[r2SCAN with HSE06 band edges] WBa2O3F4 (Cc), W_i, optimal growth conditions for forming the defect (remark: further charges may be stable): ΔE_f(q = +6) with the Fermi energy at the VBM = -15.66 eV, ΔE_f(q = +5) with the Fermi energy at the VBM = -13.66 eV, ΔE_f(q = +4) with the Fermi energy at the VBM = -10.67 eV, ΔE_f(q = +3) with the Fermi energy at the VBM = -7.35 eV, ΔE_f(q = +2) with the Fermi energy at the VBM = -2.96 eV, ΔE_f(q = +1) with the Fermi energy at the VBM = 0.89 eV